Calculated properties

At the SevenNet-0+D3(BJ) (machine-learned potential) level, a sheet of Li2TeCl6 [P-31m, trigonal] (2-layer slab) shows a cleavage energy of 0.18 J/m2.

At the r2SCAN+D3(BJ) level, a sheet of InGaSSe2 [R3m, rhombohedral] (1 monolayer) shows a cleavage energy of 0.34 J/m2.